Simulation summary

At the PBEsol level, Ba3LaMg10Si6 (I4mm) shows a N(E) within ~0.4 eV of E_F of 0.373 states/eV per atom and a formation energy referenced to the P4mm phases of La2Mg5Si3 and Ba2Mg5Si3 of 19.77 meV/atom.